r2SCAN+rVV10 predicts that NiC6I2 [R-3m] has an enthalpy of formation of -0.1 eV per atom. r2SCAN+rVV10 predicts that Na4Fe2ZnAs4 [I-42m] has a volume of 20 A^3/atom. HSEsol predicts that Cs4RbBr5 [P4/mmm] has a total magnetic moment per atom of 0.0 μB per atom. r2SCAN predicts that Ni2MnVSb2 [I-42d] has a total magnetic moment per atom of 1.0 μB per atom. r2SCAN predicts that PbCl2·2H2O [Cm] has an enthalpy of formation of -1.1 eV per atom. HSE06 predicts that cesium tetrachloroaluminate [I-4] has a calculated band gap E_g of 7.0 eV. r2SCAN+rVV10 predicts that ZnMg4CaP4 [P3m1] has an enthalpy of formation of -0.9 eV per atom. PBE gives OsNbAs [Pnma] a total magnetic moment per atom of 0.0 μB per atom.